Simulation summary

| Compound | Space group | Case | Theory | Defect formation enthalpy ΔHf [eV] |
|---|---|---|---|---|
| MoRu7Co2 | Cm | neutral Ru vacancy (V_{Ru}) (site 7 of 7), 30-atom cell, from the pure elements | GGA-PBEsol | 2.51 |